[r2SCAN shifted to the HSE06 gap] KLiY2O4 (Cmcm, no. 63): long-wavelength refractive index = 1.82, clamped-ion dielectric permittivity ε(∞) = 3.30, n(589 nm) = 1.84, Δn(λ → ∞) = 0.029, birefringence at 589 nm = 0.031, Abbe coefficient = 44
[r2SCAN+rVV10] LaInBi3 (P2_1/m, no. 11): intensity reflection coefficient at 450 nm = 60 %, intensity reflection coefficient at 550 nm = 61 %, intensity reflection coefficient at 633 nm = 61 %, intensity reflection coefficient at 650 nm = 60 %